Simulation summary

Formula & Case & Theory & Remark & (0/-1) charge transition level above the a-InGaZnO4 VBM [eV] \\
\hline
N substituting for O, with F added, near the a-SiO2/a-InGaZnO4 interface & in the amorphous InGaZnO4, 3.0 Å away from interface 1 & TASK & one site in one model; a metastable level in HSE06; includes a wider rearrangement of the stack; its depth differs with its charge; the same calculation in HSE06 missed its lab check & 1.44 \\